Computed values

| crystal | space group | theory | result |
|---|---|---|---|
| YFe4Al8 | I4/mmm | DFT (r2SCAN) | rigidity modulus 89 GPa; Young's modulus E 213 GPa |
| Sn$_2$SiTe$_6$ | C2/c | r2SCAN's bands fitted to HSE06's (with spin-orbit coupling) | E$_g$ used (HSE06+SOC) 0.93 eV |
| SrErAl$_3$SiO$_3$N$_4$(11$\bar{2}$0) slab | P6$_3$mc | DFT (r2SCAN) | specific surface energy 1.85 J m⁻² |
| Fe3Zn5 | Cmmm | DFT (r2SCAN) | V/N 12.8 A^3/atom |